Compound; Symmetry; Theory; Remark; Result
GdY2Zn6Al6; Fmmm; PBEsol; -; "density 5.497 g/cc; average nearest-neighbor distance 2.582 Å; unit-cell parameter a 5.733 Å; b lattice parameter 10.88 Å; unit cell dimension c 17.22 Å; mean interatomic distance between yttrium and its 16 nearest neighbouring atoms 3.247 Å"
Be3HgSe4; P-43m; r²SCAN; -; "density 5.643 g/cc; average nearest-neighbor distance 2.322 Å; unit-cell parameter a 5.428 Å; mean interatomic distance between mercury and its 4 nearest neighbouring atoms 2.573 Å; mean interatomic distance between beryllium and its 4 nearest neighbouring atoms 2.286 Å"
Hg2Al5In3Sb8Te2; Pm; r²SCAN; -; "density 5.436 g/cc; average nearest-neighbor distance 2.712 Å; unit-cell parameter a 7.774 Å; b lattice parameter 4.502 Å; unit cell dimension c 18.59 Å; lattice parameter β (conventional cell) 97.96 °"
Cu4C4N4Se3S; Cm; HSE06; -; "density 3.289 g/cc; average nearest-neighbor distance 1.507 Å; unit-cell parameter a 23.36 Å; b lattice parameter 4.048 Å; unit cell dimension c 7.021 Å; lattice parameter β (conventional cell) 107.4 °"
Ga6AlBP4Sb4; Cm; r²SCAN; -; "density 4.790 g/cc; average nearest-neighbor distance 2.346 Å; unit-cell parameter a 26.43 Å; b lattice parameter 4.013 Å; unit cell dimension c 7.006 Å; lattice parameter β (conventional cell) 95.30 °"
Hf2TaRh3Zn6; Cmm2; r²SCAN; -; "density 11.15 g/cc; average nearest-neighbor distance 2.629 Å; unit-cell parameter a 4.321 Å; b lattice parameter 12.99 Å; unit cell dimension c 6.571 Å; mean interatomic distance between tantalum and its 14 nearest neighbouring atoms 2.926 Å"
FeCo3B4; Cm; PBEsol; -; "density 7.544 g/cc; average nearest-neighbor distance 1.957 Å; unit-cell parameter a 5.533 Å; b lattice parameter 6.095 Å; unit cell dimension c 3.857 Å; lattice parameter β (conventional cell) 111.0 °"
Ba2Cd2SeS3O16; P1; r²SCAN; -; "density 4.660 g/cc; average nearest-neighbor distance 1.702 Å; unit-cell parameter a 5.045 Å; b lattice parameter 8.061 Å; unit cell dimension c 8.745 Å; mean interatomic distance between sulfur and its 4 nearest neighbouring atoms 1.479 Å"
VRuRh4; P2/m; r²SCAN; -; "density 11.52 g/cc; average nearest-neighbor distance 2.636 Å; mean interatomic distance between ruthenium and its 12 nearest neighbouring atoms 2.649 Å"
Ca2Ru3O10; C2/m; r²SCAN; -; "density 4.844 g/cc; average nearest-neighbor distance 1.954 Å; unit-cell parameter a 10.80 Å; b lattice parameter 5.543 Å; unit cell dimension c 6.548 Å; lattice parameter β (conventional cell) 108.1 °"
Nb4Pd3Pt9; Cm; r²SCAN; -; "density 16.29 g/cc; average nearest-neighbor distance 2.764 Å; unit-cell parameter a 9.792 Å; b lattice parameter 9.172 Å; unit cell dimension c 7.399 Å; lattice parameter β (conventional cell) 131.4 °"
Cu4Zn2SnGeSe8; C2; PBEsol; -; "density 5.675 g/cc; average nearest-neighbor distance 2.404 Å; unit-cell parameter a 7.946 Å; b lattice parameter 11.19 Å; unit cell dimension c 7.949 Å; lattice parameter β (conventional cell) 90.01 °"
Sc4Mn4SiGe3; Pm; r²SCAN; not the ground state; "density 5.131 g/cc; average nearest-neighbor distance 2.642 Å; unit-cell parameter a 6.792 Å; b lattice parameter 3.890 Å; unit cell dimension c 7.906 Å; lattice parameter β (conventional cell) 90.14 °"
Pt8ZnIn5Ga2; Amm2; r²SCAN; -; "density 14.55 g/cc; average nearest-neighbor distance 2.706 Å; unit-cell parameter a 6.790 Å; b lattice parameter 6.809 Å; unit cell dimension c 11.55 Å; mean interatomic distance between zinc and its 12 nearest neighbouring atoms 2.854 Å"
Ni4Pt4Cu; I4/mmm; r²SCAN; -; "density 15.19 g/cc; average nearest-neighbor distance 2.573 Å; unit-cell parameter a 7.973 Å; unit cell dimension c 3.710 Å; mean interatomic distance between nickel and its 12 nearest neighbouring atoms 2.626 Å; mean interatomic distance between platinum and its 12 nearest neighbouring atoms 2.660 Å"
Ga2Te2Se; Cc; HSE06; -; "density 5.229 g/cc; average nearest-neighbor distance 2.476 Å; unit-cell parameter a 7.073 Å; b lattice parameter 12.48 Å; unit cell dimension c 7.188 Å; lattice parameter β (conventional cell) 108.5 °"
Y5MoWS12; C2; r²SCAN; -; "density 4.253 g/cc; average nearest-neighbor distance 2.548 Å; unit-cell parameter a 14.88 Å; b lattice parameter 6.896 Å; unit cell dimension c 8.863 Å; lattice parameter β (conventional cell) 107.8 °"
La5AsP3Sb; Cm; PBEsol; -; "density 5.769 g/cc; average nearest-neighbor distance 2.996 Å; unit-cell parameter a 14.29 Å; b lattice parameter 4.299 Å; unit cell dimension c 10.61 Å; lattice parameter β (conventional cell) 119.6 °"
Sr4Zn2As2BiSb; Cm; PBEsol; -; "density 5.399 g/cc; average nearest-neighbor distance 2.770 Å; unit-cell parameter a 18.41 Å; b lattice parameter 4.423 Å; unit cell dimension c 7.268 Å; lattice parameter β (conventional cell) 90.12 °"
Y2Sc6AlGaN10; C2; HSE06; -; "density 4.905 g/cc; average nearest-neighbor distance 2.196 Å; unit-cell parameter a 5.572 Å; b lattice parameter 15.92 Å; unit cell dimension c 5.572 Å; lattice parameter β (conventional cell) 110.4 °"
Be3ZnSeTe3; Pmm2; PBEsol; -; "density 5.208 g/cc; average nearest-neighbor distance 2.377 Å; unit-cell parameter a 3.963 Å; b lattice parameter 7.987 Å; unit cell dimension c 5.581 Å; mean interatomic distance between beryllium and its 4 nearest neighbouring atoms 2.391 Å"
Zr8Al3In; Imm2; r²SCAN; -; "density 6.092 g/cc; average nearest-neighbor distance 2.868 Å; unit-cell parameter a 4.942 Å; b lattice parameter 11.93 Å; unit cell dimension c 8.559 Å; mean interatomic distance between indium and its 11 nearest neighbouring atoms 3.116 Å"
Fe5NiIr5Ga; P1; PBEsol; not the ground state; "density 15.12 g/cc; average nearest-neighbor distance 2.534 Å; unit-cell parameter a 4.443 Å; b lattice parameter 5.317 Å; unit cell dimension c 6.897 Å; mean interatomic distance between nickel and its 12 nearest neighbouring atoms 2.586 Å"
HfZrW4O16; C2/m; rev-vdW-DF2; -; "density 5.854 g/cc; average nearest-neighbor distance 1.811 Å; unit-cell parameter a 15.59 Å; b lattice parameter 5.922 Å; unit cell dimension c 10.29 Å; lattice parameter β (conventional cell) 131.1 °"